Calculated properties

At the r²SCAN level, CrCaKO$_4$F [P2$_1$/c] shows a K$_0$ of 38 GPa.